| formula | system | method | remark | thermochemical threshold at 0 K [eV] |
|---|---|---|---|---|
| gas-phase dissociative ionization e⁻ + MgCl(NHtBu) → Mg(NHtBu)⁺ (rearranged) + Cl + 2 e⁻ | - | ωB97M-V//ωB97X-D3(BJ) | not checked against measurements | 11.48 |
| gas-phase dissociative ionization e⁻ + SiH3Me → SiH2Me⁺ + H + 2 e⁻ | - | CCSD(T)//ωB97X-D3(BJ) | not checked against measurements | 11.29 |
| the gas-phase dissociative electron attachment e⁻ + Hf(vinyl)4 → Hf(vinyl)3⁻ + C2H3 | - | r2SCAN-D4//ωB97X-D3(BJ) | not checked against measurements | 3.09 |
| the gas-phase dissociative ionization e⁻ + CF3CF2CHF2 → C2F5⁺ + CHF2 + 2 e⁻ | parent molecule: 1,1,1,2,2,3,3-heptafluoropropane | PBE0-D3(BJ)//ωB97X-D3(BJ) | - | 12.95 |
| gas-phase dissociative ionization e⁻ + Ga(NHMe) → Ga⁺ + NHMe + 2 e⁻ | - | ωB97M-V//ωB97X-D3(BJ) | not checked against measurements | 9.22 |
| gas-phase dissociative electron attachment e⁻ + Fe(allyl) → Fe⁻ + allyl | - | PBE0-D3(BJ)//ωB97X-D3(BJ) | not checked against measurements; a ground state's spin is unsure | 1.21 |
| gas-phase ion-pair formation e⁻ + Ir(Me-amd)(C2H4) → Ir(C2H4)⁺ + Me-amd⁻ + e⁻ | Me-amd: N,N'-dimethylacetamidinato | B2GP-PLYP-D3(BJ)//ωB97X-D3(BJ) | not checked against measurements | 9.69 |
| the gas-phase dissociative ionization e⁻ + In(NH2) → In⁺ + NH2 + 2 e⁻ | - | PBE0-D3(BJ)//ωB97X-D3(BJ) | not checked against measurements | 8.77 |
| gas-phase ionizing electron–SnH₂(SiH₃) collision yielding H + SnH(SiH₃)⁺ + 2e with the ion in a rearranged structure | - | r2SCAN-D4//ωB97X-D3(BJ) | not checked against measurements | 9.64 |
| gas-phase ion-pair formation e⁻ + SiH3(OtBu) → SiH3⁻ + OtBu⁺ (rearranged) + e⁻ | - | PBE0-D3(BJ)//ωB97X-D3(BJ) | not checked against measurements | 9.06 |
| the gas-phase dissociative ionization e⁻ + Ir(C5Me5) → Ir⁺ + C5Me5 + 2 e⁻ | - | ωB97M-V//ωB97X-D3(BJ) | not checked against measurements; a ground state's spin is unsure | 11.83 |
| gas-phase ion-pair formation e⁻ + HfCpF → HfF⁺ + Cp⁻ + e⁻ | - | ωB97M-V//ωB97X-D3(BJ) | not checked against measurements; spin-contaminated | 9.63 |